Calculated properties

Task: estimate the DFT-r2SCAN result for Ga₆Zn₁₂Au in R3̄.
Answer: plasma frequency ω_p 4.49 eV, Fermi-surface rms average of v_F 6.61 ×10⁵ m/s, product of resistivity and mean free path 17.7 ×10⁻¹⁶ Ω m², lowest free-carrier plasma energy 4.27 eV, largest principal value of ω_p 4.60 eV and best-axis ρλ 16.8 ×10⁻¹⁶ Ω m²

Q: What does r2SCAN+rVV10 give for LaK₂Br₅ in Pnma?
A: The mean Bader atomic volume of potassium is 21.2 Å³, the mean Bader atomic volume of lanthanum is 21.4 Å³ and the mean Bader atomic volume of bromine is 38.2 Å³.

Q: What does DFT-r2SCAN give for Tl₄NaRb in P6/mmm?
A: The 4p orbital population per Rb atom (occupied states) is 6.0, the occupied Rb 4p band centre relative to E_F is -12.79 eV, the 6s orbital population per Tl atom (occupied states) is 1.4, the occupied Tl 6s band centre relative to E_F is -6.54 eV, the 6p orbital population per Tl atom (occupied states) is 1.9 and the occupied Tl 6p band centre relative to E_F is -2.45 eV.

Task: estimate the DFT-r2SCAN result for YbTi2Al20 in Fd-3m.
Answer: Re(ε) at 633 nm -15 and ε″(633 nm) 34

Task: estimate the DFT-r2SCAN result for NiNa₂KO₂ in I4/mmm.
Answer: formation energy per atom -1.2 eV per atom

Q: What does r2SCAN+rVV10 give for CaSeO₃·6H₂O in R3?
A: The H–O nearest-neighbor distance is 0.98 Å, the Se–O nearest-neighbor distance is 1.71 Å and the Ca–O nearest-neighbor distance is 2.30 Å.

Task: estimate the DFT-r2SCAN result for Mg₂LaGe₂ in I4/mmm.
Answer: formation energy per atom -0.6 eV per atom

Task: estimate the DFT-r2SCAN result for Na2Tl3RuO6 in C2/m.
Answer: formation energy per atom -1.1 eV per atom

Task: estimate the r2SCAN with spin–orbit coupling result for RbCO₃ in C2/c.
Answer: VB spin splitting 0.00 meV, linear-in-k valence-band spin-splitting parameter 0.00 eV Å, spin-orbit-induced spin splitting in the conduction band 0.00 meV and SOC-induced spin-splitting parameter α (conduction band) 0.00 eV Å

Q: What does DFT-r2SCAN give for LaGe₅ in Immm?
A: The elastic shear modulus is 42.3 GPa, the Young modulus is 107 GPa, the Poisson's ratio ν is 0.26, the crystal density is 6.56 g/cm³, the bulk modulus B is 73.5 GPa and the elastic anisotropy (universal index) is 0.32.

Task: estimate the DFT-r2SCAN result for PdPO4·H2O in C2/c.
Answer: E(VB) − E(VB−1) in the spin channel of the valence-band maximum 0.00 eV

Q: What does DFT-r2SCAN give for Sc₈SiTe₄Se₃ in R3̄m?
A: The average imaginary part of the interband relative permittivity (800–2500 nm) is 13.

Task: estimate the DFT-r2SCAN result for NbTa₆ in R3̄.
Answer: mean Bader atomic volume of tantalum 18.2 Å³ and mean Bader atomic volume of niobium 17.1 Å³

Task: estimate the DFT-HSE06 result for MnK₄F₆ in R3̄c.
Answer: calculated minimum vertical gap between the valence and conduction bands 5.00 eV

Task: estimate the r2SCAN+rVV10 shifted to the HSE06 gap result for Ra3Ti2S7 in I4/mmm.
Answer: calculated absorption onset energy minus bandgap 0.17 eV, photon energy at which the direct absorption coefficient reaches 10 μm⁻¹ 1.60 eV, α_dir(589 nm) 27 per μm and photovoltaic efficiency limit of a 0.5 μm film from direct optical transitions 17.5 %

Q: What does DFT-r2SCAN give for AlPd₂Ba₂ in Fdd2?
A: The absorption cross section per particle volume (C_abs/V) for a small sphere immersed in water, 400 to 700 nm is 26 μm²/μm³ and the absorption cross section per particle volume (C_abs/V) for a small sphere immersed in water, 700 to 1350 nm is 6.5 μm²/μm³.